First-principles data

Task: estimate the r²SCAN+rVV10 result for F12 P4 Pt1 (I-43m, cubic).
Answer: binding energy per atom relative to free atoms (SOC included) 4.28 eV per atom

Task: estimate the r2SCAN result for Li5TaO5 (C2/c).
Answer: binding energy per atom relative to free atoms (SOC included) 5.18 eV per atom

Task: estimate the r2SCAN result for Rb2Li14Hf3O14 (Immm).
Answer: binding energy per atom relative to free atoms (SOC included) 4.98 eV per atom

Q: What does r2SCAN give for LuTa3O9 (Pnma)?
A: The binding energy per atom relative to free atoms (SOC included) is 7.29 eV per atom.

Task: estimate the r2SCAN result for Hf1 N2 Zn1 (I-42d, tetragonal).
Answer: binding energy per atom relative to free atoms (SOC included) 5.36 eV per atom

Task: estimate the r2SCAN result for C2 K2 Pt1 (P-3m1, trigonal).
Answer: binding energy per atom relative to free atoms (SOC included) 4.57 eV per atom

Q: What does r2SCAN give for Ca1 Li2 O7 Ta2 (Cmcm, orthorhombic)?
A: The binding energy per atom relative to free atoms (SOC included) is 6.38 eV per atom.

Task: estimate the r2SCAN result for RhIr(BO3)2 (R-3).
Answer: binding energy per atom relative to free atoms (SOC included) 5.80 eV per atom